First-principles data

ordered Ge0.2Si0.8C (Imm2, No. 44), at the lattice parameters of SnSi4C5 by GGA-PBE → average nearest-neighbour interatomic distance 1.942 angstrom, mean distance between the germanium site and the 4 closest atoms 2.024 angstrom
TiSeTe, sheet, +2% uniaxial strain along a shortest lattice vector, other dimensions held by GGA-PBE → average nearest-neighbour interatomic distance 2.627 angstrom, thickness excluding van der Waals radii 3.249 angstrom, distance from titanium to the closest atom in its first coordination shell 2.540 angstrom, longest center-to-vertex distance in the Ti coordination polyhedron 2.817 angstrom
wurtzite HgTe, +2.4% biaxial strain parallel to (11-20), zero out-of-plane strain by GGA-PBE → average nearest-neighbour interatomic distance 2.920 angstrom, distance from mercury to the closest atom in its first coordination shell 2.920 angstrom, longest center-to-vertex distance in the Hg coordination polyhedron 2.948 angstrom
cubic O3Re, +2% [001] uniaxial strain, lateral dimensions fixed by GGA-PBEsol → average nearest-neighbour interatomic distance 1.893 angstrom, distance from rhenium to the closest atom in its first coordination shell 1.884 angstrom, longest center-to-vertex distance in the Re coordination polyhedron 1.921 angstrom
Ba4FeNiO8 (Pc, No. 7), +2.25% biaxial strain parallel to (001), zero out-of-plane strain by GGA-PBE → average nearest-neighbour interatomic distance 2.056 angstrom, distance from iron to the closest atom in its first coordination shell 1.781 angstrom, longest center-to-vertex distance in the Fe coordination polyhedron 1.813 angstrom
Ge5Pt3S3Se5, two-dimensional structure by GGA-PBE → average nearest-neighbour interatomic distance 2.463 angstrom, thickness excluding van der Waals radii 7.969 angstrom, a-axis length 3.752 angstrom, lattice parameter b 8.760 angstrom, mean distance between the platinum site and the 3 closest atoms 2.494 angstrom
BiS6Sb3, two-dimensional structure by GGA-PBE → average nearest-neighbour interatomic distance 2.515 angstrom, thickness excluding van der Waals radii 6.074 angstrom, a-axis length 3.864 angstrom, lattice parameter b 20.44 angstrom, average distance from the S site to the atoms in its nearest-neighbour shell 2.583 angstrom
defect chalcopyrite CdGa2Se4, +2% biaxial strain parallel to (110), zero out-of-plane strain by r²SCAN → average nearest-neighbour interatomic distance 2.469 angstrom, distance from cadmium to the closest atom in its first coordination shell 2.676 angstrom, longest center-to-vertex distance in the Cd coordination polyhedron 2.689 angstrom
ordered TiSi0.5Ge0.5 (C2/m, No. 12), +3.6% [001]/[010] shear strain by r²SCAN → average nearest-neighbour interatomic distance 2.593 angstrom, distance from silicon to the closest atom in its first coordination shell 2.593 angstrom, longest center-to-vertex distance in the Si coordination polyhedron 2.948 angstrom
Br6Cs3La (Fm-3m, No. 225), at the lattice parameters of Cs3YBr6 by r²SCAN → average nearest-neighbour interatomic distance 3.218 angstrom, mean distance between the lanthanum site and the 6 closest atoms 2.883 angstrom
Co6Ge2Si (P-6, No. 174), at the lattice parameters of Pt6Ge2Si by GGA-PBEsol → average nearest-neighbour interatomic distance 2.414 angstrom, average distance from the Co site to the atoms in its nearest-neighbour shell 2.729 angstrom
ordered Hf0.25Ti0.75Se2 (Cmmm, No. 65), at the lattice parameters of HfZr3Se8 by GGA-PBEsol → average nearest-neighbour interatomic distance 2.706 angstrom, mean distance between the titanium site and the 8 closest atoms 2.804 angstrom